KAgGeCl6 (No. 216) / DFT-r2SCAN (remark: without LO-TO splitting) / highest zone-center phonon frequency: 333 cm-1
As4Se3 (No. 166), uniaxial strain ε = +0.75% along [1-100] / rev-vdW-DF2 / lowest optical phonon at the zone centre (negative if imaginary): 36.63 cm⁻¹
Ba2MgS2Br2 (No. 139) / rev-vdW-DF2 / calculated band gap: 2.32 eV
Rb2AuAgSe2 (No. 12) / DFT-r2SCAN / density: 4.852 g/cm³ / mean distance to the nearest neighbour: 2.793 Å / lattice constant a: 15.59 Å / lattice constant b: 5.026 Å / lattice constant c: 5.538 Å / β of the conventional cell: 90.61 °
AsF3 (Pna21) / rVV10 / volume: 15.1 Å³/atom
Li2AgF3 (No. 71) / PET-MAD-S 1.6 (machine-learned potential) / formation energy: -2.42 eV/atom
VMo3 (Fm-3m), on the lattice of NbMo3 / DFT-PBEsol / phonon-limited resistivity at 300 K: 6.2 μΩ cm
YNi2Ge (No. 166) / DFT-PBEsol / phonon-limited resistivity at 300 K: 14.5 μΩ cm